First-principles data

r2SCAN gives the (0001) surface of Li3GdAs2 (P-3m1) a surface energy of 0.59 J/m².

r2SCAN gives the (101) surface of Ti<sub>5</sub>In<sub>2</sub> intermetallic (P2<sub>1</sub>/m) a surface energy of 1.69 J/m².

r2SCAN+U gives the (01-1) surface of Y16Mo15O48Te (P-1) a surface energy of 1.45 J/m².

r2SCAN predicts that the (102) surface of FeB-type LaSi (Pnma) has a surface energy of 0.96 J/m².

r2SCAN+rVV10 gives the (100) surface of CdSiN<sub>2</sub> (Pna2<sub>1</sub>) a surface energy of 1.95 J/m².

r2SCAN+rVV10 predicts that the (120) surface of zinc beryllium telluride (ZnBe<sub>4</sub>Te<sub>5</sub>) (I-4) has a surface energy of 0.55 J/m².

r2SCAN+rVV10 gives the (101) surface of Hg<sub>2</sub>Ge<sub>2</sub>As<sub>3</sub>P (C2) a surface energy of 0.66 J/m².

r2SCAN+rVV10 gives the (010) surface of neptunium telluride (NpTe<sub>3</sub>) (Cmcm) a surface energy of 0.18 J/m².